[r2SCAN on r2SCAN+rVV10 geometries] bare Mo(110), surface Mo atom (bonded to 10 Mo, and to N and Al of the adsorbate; 0.1 Å above the adsorbate-free surface's top heavy atom; one of 3 alike) beside intact adsorbed Al(NMe2)3, coverage 0.89 per nm²: initial-state Bader charge of Mo (no core hole) = 0.13 e, Bader atomic charge q(Mo) in the core-hole final state, hole charge counted = -0.33 e, initial-state Mo 3d5/2 CLS range over like atoms (max − min) = 0.14 eV